We ran DFT-r2SCAN on Sr₂AuGe₃ (Fmmm) and found that its D(EF) is 0.13 per eV per atom.
We ran DFT-r2SCAN on Ru₂Rh₃Pt₄ (C2/m) and found that its D(EF) is 1.18 per eV per atom.
When Sr₂BiAs₂ (P4/mbm) is calculated with r2SCAN+rVV10, the D(EF) is 0.54 per eV per atom.
When Sc₆FeGa₂ (P6̄2m) is calculated with DFT-r2SCAN, the D(EF) is 0.58 per eV per atom.
We ran DFT-r2SCAN on Ca₂Mg₃ (P4/mmm) and found that its D(EF) is 0.68 per eV per atom.
When YSc₂S₄ (Cmcm) is calculated with DFT-r2SCAN, the D(EF) is 0.41 per eV per atom.
We ran DFT-r2SCAN on Y₅Ga₂Sb (I4/mcm) and found that its D(EF) is 0.74 per eV per atom.
When Ca₂Cu₃Zn₄ (Fmmm) is calculated with DFT-r2SCAN, the D(EF) is 0.40 per eV per atom.
When La₄CoPt (C2/c) is calculated with DFT-r2SCAN, the D(EF) is 0.92 per eV per atom.
When TiPd₄Au₂ (C2/m) is calculated with DFT-r2SCAN, the D(EF) is 0.65 per eV per atom.
We ran DFT-r2SCAN on Sr₂PtCuP₂ (P6̄m2) and found that its D(EF) is 0.25 per eV per atom.
We ran r2SCAN+rVV10 on La2InBi (Cmcm) and found that its D(EF) is 0.42 per eV per atom.
When Y₆Ru₅Cu (Immm) is calculated with DFT-r2SCAN, the D(EF) is 0.53 per eV per atom.
We ran DFT-r2SCAN on Na₂YOsO₆ (P2₁/c) and found that its D(EF) is 0.32 per eV per atom.
When VCr₂Pd₈ (C2/m) is calculated with DFT-r2SCAN, the D(EF) is 0.85 per eV per atom.
When MoAuAl2 (P4/mmm) is calculated with DFT-r2SCAN, the D(EF) is 0.26 per eV per atom.
We ran DFT-r2SCAN on Mo₂Ni₉Zn (P4/mmm) and found that its D(EF) is 0.96 per eV per atom.
When MgAg6Zn8 (R-3) is calculated with DFT-r2SCAN, the D(EF) is 0.30 per eV per atom.
When La₂PdSn₃ (Cm) is calculated with DFT-r2SCAN, the D(EF) is 0.52 per eV per atom.
When RbAu3Tl4 (P4/mmm) is calculated with DFT-r2SCAN, the D(EF) is 0.41 per eV per atom.
We ran DFT-r2SCAN on Fe₂Ge₃ (R3̄c) and found that its D(EF) is 0.70 per eV per atom.
We ran DFT-r2SCAN on MgZnGe (P4/nmm) and found that its D(EF) is 0.22 per eV per atom.
We ran DFT-r2SCAN on Zr₄NbTe₄ (I4/m) and found that its D(EF) is 0.46 per eV per atom.
We ran DFT-r2SCAN on NaHgIn (P6̄m2) and found that its D(EF) is 0.28 per eV per atom.